{"formula": "gas-phase ligand exchange Cu(dmap)2 + AlH(CH3)2 → CuH(dmap) + Al(dmap)(CH3)2", "case": "dmap: 1-dimethylamino-2-propoxide", "xc": "ωB97X-D3(BJ)", "Cu–O bond distance (reacting bond, first reactant) [Å]": 1.88, "MBO(Cu–O) for the reacting bond in the first reactant": 1.17, "net charge on the Cu atom in reactant 1 by Hirshfeld partitioning [e]": 0.57, "separation between the Al and H atoms of the second reactant's reacting bond [Å]": 1.59, "Mayer bond order of the reacting Al-H bond in the second reactant": 0.94, "Hirshfeld charge at the Al center of the second reactant [e]": 0.55}
{"formula": "gas-phase oxygen transfer Cu(acac) + N2O → CuO(acac) + N2", "case": "acac: acetylacetonate", "xc": "ωB97X-D3(BJ)", "length of the newly formed Cu–O bond in the first product [Å]": 1.76, "MBO of the newly formed Cu–O bond in product 1": 1.13, "Hirshfeld atomic charge of copper in product 1 [e]": 0.61}
{"formula": "hexagonal ruthenium metal", "sg": "P63/mmc, #194", "case": "Cu_Ru-O_i pair, 96-site supercell", "xc": "r2SCAN meta-GGA", "Cu–O separation in the most stable configuration found [Å]": 1.80}
{"formula": "the gas-phase protolysis Cu(dmap)2 + HN(CH3)2 → Cu(N(CH3)2)(dmap) + Hdmap", "case": "Hdmap: 1-dimethylamino-2-propanol, dmap: 1-dimethylamino-2-propoxide", "xc": "ωB97X-D3(BJ)", "Cu–O bond distance (reacting bond, first reactant) [Å]": 1.88, "MBO(Cu–O) for the reacting bond in the first reactant": 1.17, "net charge on the Cu atom in reactant 1 by Hirshfeld partitioning [e]": 0.57, "separation between the H and N atoms of the second reactant's reacting bond [Å]": 1.01, "Mayer bond order of the reacting H-N bond in the second reactant": 0.98}